{"formula": "Pb6CdS7", "sg": "#139", "case": "-1% (001) biaxial strain", "xc": "DFT (PBEsol)", "cell volume per atom [Å3/atom]": 24.5}
{"formula": "ordered Mg0.75Zn0.25O", "sg": "#47", "case": "+1% (100) biaxial strain", "xc": "rSCAN", "cell volume per atom [Å3/atom]": 9.5}
{"formula": "Nb7Ge", "sg": "#200", "xc": "PET-OMat-S (machine-learned potential)", "cell volume per atom [Å3/atom]": 18.1}
{"formula": "CuSbF6", "sg": "R-3", "xc": "DFT (PBEsol)", "cell volume per atom [Å3/atom]": 16.2}